- alpha-quartz SiO2, nearest-neighbor S_O–Sn_Si pair, spin state with total moment 0 μB for defect charge +2 and 1 μB for defect charge +1, metastable form of the defect at charge +1: DD-r2SCAN (remark: it has rearranged away from the named sites; one charge is never the lowest (negative U); one vibration describes it poorly; such values missed their lab check) Huang–Rhys factor in charge state +2, starting from the geometry of charge state +1 81, effective phonon energy at charge +2, +2/+1 configuration coordinate 22 meV, Huang–Rhys factor in charge state +1, starting from the geometry of charge state +2 130, effective phonon energy at charge +1, +2/+1 configuration coordinate 16 meV, full width at half maximum of the emission band at 0 K for electron capture at charge +2 0.59 eV, emission FWHM at 0 K for hole capture in charge state +1 0.52 eV
- Si(111), with one Cl on each top Si atom, O atom (bonded to 2 Si of the surface; one of 2 alike) of reacted RuO4 (split into ClO2Ru (with Cl from the slab, on Si) and 2 × O (on Si)), coverage 0.87 per nm²: r2SCAN ΔSCF on r2SCAN+rVV10 geometries (remark: its lab check passed, but had no case like this; other products may be lower) O 1s binding energy (referenced to the vacuum level of the adsorbate-free surface, calibrated to one measured line) 536.69 eV
- amorphous oxide with a metal composition of In:Ga:Zn = 5:1:3, O atom (bonded to 3 In and 1 Zn; 2.70 Å from the defect) at an O vacancy holding one H (charge -1; as H on metal; the missing O was bonded to 3 In and 1 Zn; nearest metals In at 1.6 Å, In at 2.0 Å, Zn at 2.1 Å, In at 2.7 Å and In at 3.4 Å): r²SCAN (remark: such values missed their lab check; a learned potential made the glass; it may ionize in a larger cell; metals trap two of the electrons, and in HSE06 such forms are almost never as stable as charge +1; the sign means little, as η is near 1) ¹⁷O quadrupolar coupling constant C_Q 2.59 MHz, quadrupolar asymmetry 0.96
- the reaction SiH4* → SiH3* + H* on Si-terminated tetragonal WSi2(112) precovered with 4.8 CH3 per nm², 1.24 nm² cell: rev-vdW-DF2 (remark: this method missed its lab check on clean surfaces' barriers; the saddle is mainly another motion than the bond's breaking; it binds differently on the clean surface) change in transition-state energy from the clean surface, with both energies relative to the gas 0.36 eV
- sphalerite-type CdTe, Ag_i: HSE06 (remark: a lower state may be missing; this method missed its lab check) highest thermodynamically stable charge state 1 e, lowest stable net charge 0.00 e
- an antiparallel bilayer of CdI2-type ZnCl2 in AbC AcB stacking, sites lettered from the bottom, anions in capitals: rev-vdW-DF2 (remark: not checked against measurements) perpendicular distance between facing atomic planes of neighbouring layers 3.090 Å, electrostatic potential of the top vacuum region relative to the bottom one 1.9 mV, interlayer shear mode frequency in the rigid-layer approximation 16.6 cm-1, layer-breathing mode (LBM) frequency for rigid layers 35.6 cm-1, atom-averaged electrostatic potential of the upper layer minus that of the lower layer 1.9 mV
- reactant-side complex (gas-phase protolysis, Si(CH3)(OH)3 + H2O → Si(OH)4 + CH4), singlet state: r2SCAN-D4//ωB97X-D3(BJ) (remark: not checked against measurements) enthalpy at 298 K with respect to the infinitely separated reactants -33.2 kJ/mol
- the gas-phase abstraction IrCl(CO)3 + SiCl3 → Ir(CO)3 + SiCl4: ωB97M-V//ωB97X-D3(BJ) (remark: this method missed its lab check on transition metals' reaction enthalpies; strong spin-orbit coupling is left out) ΔH_r(T = 298 K) -73.1 kJ/mol, Gibbs free energy of reaction at 100 °C and 1 bar -68.2 kJ/mol, Gibbs free energy of reaction at 200 °C and 1 bar -67.2 kJ/mol, Gibbs free energy of reaction at 300 °C and 1 bar -66.2 kJ/mol, Gibbs free energy of reaction at 400 °C and 1 bar -65.3 kJ/mol